MgRhSn2 (space group No. 63) / r²SCAN / ε_2^inter(0.5 eV) 36 / ε_2^inter(0.75 eV) 24 / ε_2^inter(1 eV) 18 / ε_2^inter(1.25 eV) 23 / ε_2^inter(1.5 eV) 27 / ε_2^inter(2 eV) 23
Tl2PaOs3O12 (space group No. 166) / r²SCAN / Os–O nearest-neighbor distance 1.87 angstrom / Pa–O nearest-neighbor distance 2.17 angstrom / Tl–O nearest-neighbor distance 2.74 angstrom
antiperovskite Sc3TlC / r²SCAN / lightness (L*) 75 / redness (a*) 1 / CIELAB b* (+ yellow, − blue) -2 / chroma in the CIE L*a*b* colour space 3
La3GdO4Br4 (space group P4mm) / r²SCAN / maximum integrated spin magnetization within an atomic sphere 6.87 μB
Y2Fe5Ni3B2 (space group No. 183) / r²SCAN / maximum integrated spin magnetization within an atomic sphere 2.93 μB
C18H17N3O (space group No. 4) / r2SCAN+rVV10 / average electron effective mass 37.00 m₀
V2CSe2 (space group No. 166) / HSE / largest sphere-integrated V moment magnitude 0.53 μB
Eu2Pt3Sn5 (space group No. 36) / r²SCAN / electron occupation of the 5s subshell per tin atom 1.4 / Sn 5s-band center vs. E_F (occupied states) -7.60 eV / electron occupation of the 5p subshell per tin atom 2.5 / Sn 5p-band center vs. E_F (occupied states) -3.33 eV